Calculated properties

LAK on r2SCAN geometries run on amorphous InGaZnO4 of low density (5.24 g/cm³), O atom (bonded to 1 In, 2 Ga and 1 Zn; 2.98 Å from the defect) at an O vacancy (charge +2; the missing O was bonded to 1 In and 2 Zn; nearest metals Zn at 2.2 Å, In at 2.4 Å, Zn at 3.0 Å, Ga at 3.1 Å and Ga at 3.2 Å) (remark: such values missed their lab check; a learned potential made the glass) finished: C_Q(¹⁷O) = -2.25 MHz